Computed values

Compound	Symmetry	Method	Remark	E_form [eV per atom]
ordered In0.75Al0.125Ga0.125S	Amm2	rSCAN	doubtful: it includes the strain energy of another functional's geometry	-0.71